DFT results

| Crystal | Case | Method | Average Co–NH3 bond length [Å] | Mean Co–O(water) bond distance [Å] | no. of H-bonds donated to outer H₂O | Total number of HBs accepted from the outer solvating waters |
|---|---|---|---|---|---|---|
| [Co(NH3)(H2O)5]²⁺ dissolved in water | geometry: octahedral, multiplicity: 4 | B3LYP-D4/C-PCM with 12 explicit outer waters | 2.127 | 2.156 | 11 | 4 |
| [Co(NH3)2(H2O)4]²⁺ dissolved in water | geometry: octahedral, multiplicity: 4 | B3LYP-D4/C-PCM with 12 explicit outer waters | 2.139 | 2.176 | 10 | 3 |